DFT-r2SCAN gives Sr2TaN3 in #63 an energy above the convex hull of 50 meV/atom, a cohesive energy of 5.63 eV/atom, a ρ of 6.82 g/cm³ and a formation enthalpy with spin-orbit coupling of -1.305 eV/atom.
r²SCAN+rVV10 predicts that (H3O)CF3SO3 in #14 has an energy above the convex hull of 108 meV/atom, a cohesive energy of 4.02 eV/atom and a ρ of 2.18 g/cm³.
r²SCAN+rVV10 predicts that Rb2LiVSe4 in #70 has a Vzz(Se) of 3.81 ×10²¹ V/m² and an asymmetry parameter η of the Se EFG tensor of 0.22.
DFT-r2SCAN gives Ta2Co3Ni3 in #47 an average partial charge on tantalum by Bader partitioning of 1.31 e, an average partial charge on cobalt by Bader partitioning of -0.41 e and an average partial charge on nickel by Bader partitioning of -0.46 e.